HSE06 on r2SCAN+rVV10 geometries gives a free-standing Hf0.5Zr0.5O2 slab (parent phase: monoclinic P21/c, orientation: (100), cation layers: 6) (clean (1×2) slab, Hf planes alternating with Zr planes) (remark: not checked against measurements; the k-mesh can miss a band edge) an ionisation energy (mean of both faces) of 8.25 eV, an electron affinity (mean of both faces) of 3.20 eV and a theoretical band gap (counting any surface states) of 5.05 eV.

one-shot HSE06 on r2SCAN+rVV10 orbitals and geometries predicts that a free-standing (111) film of 5 cation layers cut from cubic P-43m HfO2 (at -3% biaxial strain, bare, held to its symmetry) (remark: not checked against measurements; keeps its phase only while its symmetry is held; the k-mesh can miss a band edge) has an ionisation energy (polarization's positive face) of 7.69 eV, an ionisation energy (polarization's negative face) of 8.27 eV, an electron affinity (polarization's positive face) of 1.87 eV, an electron affinity (polarization's negative face) of 2.45 eV and a theoretical band gap (counting any surface states) of 5.81 eV.

r2SCAN+rVV10 predicts that a free-standing (101) film of 10 cation layers cut from polar orthorhombic (Pca21) ZrO2 (polar axis c, bare, faces named by its polarization as cut) (remark: not checked against measurements; the film left that phase as it relaxed, and what it became depends on the search; the k-mesh can miss a band edge) has an ionisation energy (polarization's positive face) of 5.78 eV, an ionisation energy (polarization's negative face) of 5.78 eV, an electron affinity (polarization's positive face) of 1.83 eV, an electron affinity (polarization's negative face) of 1.82 eV and a theoretical band gap (counting any surface states) of 3.95 eV.